[r2SCAN] Ca2Ni12Ge7 (P-6): free-carrier plasma frequency = 2.42 eV, √⟨v_F²⟩ = 2.12 ×10⁵ m/s, interconnect figure of merit ρλ = 19.9 ×10⁻¹⁶ Ω m², smallest intraband plasma frequency = 1.99 eV, highest plasma frequency ωp in any direction = 3.11 eV, resistivity–mean free path product along the best axis = 12.9 ×10⁻¹⁶ Ω m²
[r2SCAN] Hf5CoZn4 (No. 123): free-carrier plasma frequency = 2.47 eV, √⟨v_F²⟩ = 2.52 ×10⁵ m/s, interconnect figure of merit ρλ = 24.3 ×10⁻¹⁶ Ω m², smallest intraband plasma frequency = 1.98 eV, highest plasma frequency ωp in any direction = 2.68 eV, resistivity–mean free path product along the best axis = 21.0 ×10⁻¹⁶ Ω m²
[r2SCAN] HfZr3Bi2As2 (No. 156): free-carrier plasma frequency = 2.29 eV, √⟨v_F²⟩ = 4.10 ×10⁵ m/s, interconnect figure of merit ρλ = 42.7 ×10⁻¹⁶ Ω m², smallest intraband plasma frequency = 2.00 eV, highest plasma frequency ωp in any direction = 2.42 eV, resistivity–mean free path product along the best axis = 37.8 ×10⁻¹⁶ Ω m²
[r2SCAN] Ca2Cu2Zn15 (No. 166): free-carrier plasma frequency = 4.92 eV, √⟨v_F²⟩ = 6.97 ×10⁵ m/s, interconnect figure of merit ρλ = 15.3 ×10⁻¹⁶ Ω m², smallest intraband plasma frequency = 4.52 eV, highest plasma frequency ωp in any direction = 5.64 eV, resistivity–mean free path product along the best axis = 12.2 ×10⁻¹⁶ Ω m²
[r2SCAN] CeCoSb2 (No. 129): free-carrier plasma frequency = 3.50 eV, √⟨v_F²⟩ = 3.00 ×10⁵ m/s, interconnect figure of merit ρλ = 18.7 ×10⁻¹⁶ Ω m², smallest intraband plasma frequency = 1.46 eV, highest plasma frequency ωp in any direction = 4.16 eV, resistivity–mean free path product along the best axis = 13.6 ×10⁻¹⁶ Ω m²
[r2SCAN] Fe4RhPd (No. 216): free-carrier plasma frequency = 4.75 eV, √⟨v_F²⟩ = 4.72 ×10⁵ m/s, interconnect figure of merit ρλ = 12.8 ×10⁻¹⁶ Ω m², degree of spin polarization of the current = 58 %
[r2SCAN] TiMoIr6 (No. 123): free-carrier plasma frequency = 5.31 eV, √⟨v_F²⟩ = 6.91 ×10⁵ m/s, interconnect figure of merit ρλ = 13.0 ×10⁻¹⁶ Ω m², smallest intraband plasma frequency = 5.28 eV, highest plasma frequency ωp in any direction = 5.33 eV, resistivity–mean free path product along the best axis = 12.9 ×10⁻¹⁶ Ω m²
[r2SCAN] Ti6FeTe2 (No. 189): free-carrier plasma frequency = 2.66 eV, √⟨v_F²⟩ = 2.55 ×10⁵ m/s, interconnect figure of merit ρλ = 18.3 ×10⁻¹⁶ Ω m², smallest intraband plasma frequency = 1.41 eV, highest plasma frequency ωp in any direction = 4.15 eV, resistivity–mean free path product along the best axis = 7.67 ×10⁻¹⁶ Ω m²
[r2SCAN+rVV10] Sr6RhPd (No. 38): free-carrier plasma frequency = 2.37 eV, √⟨v_F²⟩ = 3.74 ×10⁵ m/s, interconnect figure of merit ρλ = 34.2 ×10⁻¹⁶ Ω m², smallest intraband plasma frequency = 1.99 eV, highest plasma frequency ωp in any direction = 2.59 eV, resistivity–mean free path product along the best axis = 28.8 ×10⁻¹⁶ Ω m²
[r2SCAN] Sc6Rh5In (No. 71): free-carrier plasma frequency = 3.78 eV, √⟨v_F²⟩ = 4.29 ×10⁵ m/s, interconnect figure of merit ρλ = 15.7 ×10⁻¹⁶ Ω m², smallest intraband plasma frequency = 3.31 eV, highest plasma frequency ωp in any direction = 4.03 eV, resistivity–mean free path product along the best axis = 13.9 ×10⁻¹⁶ Ω m²
[r2SCAN] Ca3NiSn4 (No. 59): free-carrier plasma frequency = 2.90 eV, √⟨v_F²⟩ = 4.05 ×10⁵ m/s, interconnect figure of merit ρλ = 26.1 ×10⁻¹⁶ Ω m², smallest intraband plasma frequency = 2.59 eV, highest plasma frequency ωp in any direction = 3.27 eV, resistivity–mean free path product along the best axis = 23.3 ×10⁻¹⁶ Ω m²
[r2SCAN] HfCoGe (No. 62): free-carrier plasma frequency = 1.78 eV, √⟨v_F²⟩ = 2.11 ×10⁵ m/s, interconnect figure of merit ρλ = 36.4 ×10⁻¹⁶ Ω m², smallest intraband plasma frequency = 1.66 eV, highest plasma frequency ωp in any direction = 1.98 eV, resistivity–mean free path product along the best axis = 31.3 ×10⁻¹⁶ Ω m²
[r2SCAN+rVV10] LaAcCuSe4 (No. 11): free-carrier plasma frequency = 3.02 eV, √⟨v_F²⟩ = 10.7 ×10⁵ m/s, interconnect figure of merit ρλ = 57.3 ×10⁻¹⁶ Ω m², smallest intraband plasma frequency = 0.09 eV, highest plasma frequency ωp in any direction = 5.23 eV, resistivity–mean free path product along the best axis = 19.1 ×10⁻¹⁶ Ω m²
[r2SCAN] Au3SiP7 (No. 11): free-carrier plasma frequency = 0.46 eV, √⟨v_F²⟩ = 2.51 ×10⁵ m/s, interconnect figure of merit ρλ = 629 ×10⁻¹⁶ Ω m², smallest intraband plasma frequency = 0.30 eV, highest plasma frequency ωp in any direction = 0.54 eV, resistivity–mean free path product along the best axis = 478 ×10⁻¹⁶ Ω m²
[r2SCAN] Ca3Ga5Al6 (No. 59): free-carrier plasma frequency = 3.82 eV, √⟨v_F²⟩ = 6.50 ×10⁵ m/s, interconnect figure of merit ρλ = 23.9 ×10⁻¹⁶ Ω m², smallest intraband plasma frequency = 1.81 eV, highest plasma frequency ωp in any direction = 4.51 eV, resistivity–mean free path product along the best axis = 17.0 ×10⁻¹⁶ Ω m²
[r2SCAN+rVV10] Sn3AsTe2 (No. 15): free-carrier plasma frequency = 4.45 eV, √⟨v_F²⟩ = 6.90 ×10⁵ m/s, interconnect figure of merit ρλ = 19.0 ×10⁻¹⁶ Ω m², smallest intraband plasma frequency = 4.10 eV, highest plasma frequency ωp in any direction = 4.65 eV, resistivity–mean free path product along the best axis = 17.1 ×10⁻¹⁶ Ω m²